| compound | space group | system | method | remark | formation energy [eV/atom] |
|---|---|---|---|---|---|
| AgCuNiSn intermetallic | Pm, No. 6 | 2 + 2 superlattice | DFT-r2SCAN | doubtful: it includes the strain energy of another functional's geometry | 0.10 |
| ZrTiSiGe | P21 | 2 + 2 superlattice | AM05 | doubtful: it includes the strain energy of another functional's geometry | -0.85 |
| Fe2Pt3PdNi2 intermetallic | Pmm2, No. 25 | - | DFT-PBE | - | -0.16 |
| In3GaTe2SeS | P3m1, No. 156 | 1 + 1 superlattice | MACE-MPA-0+D3(BJ) (machine-learned potential) | - | -0.39 |
| Hf2Zr2H7O | Cmm2 | 1 + 1 superlattice | DFT-PBEsol | doubtful: it includes the strain energy of another functional's geometry | -0.95 |
| MoWO6 (molybdenum tungsten oxide) | P2_1/m, No. 11 | 2 + 2 superlattice | DFT-PBEsol | - | -2.08 |
| SnSeTe | - | sheet | DFT (LDA) | doubtful: it includes the strain energy of another functional's geometry | -0.10 |
| TaWN (tantalum tungsten nitride) | P3m1, No. 156 | 3 + 3 superlattice | PET-OMat-S (machine-learned potential) | - | -0.44 |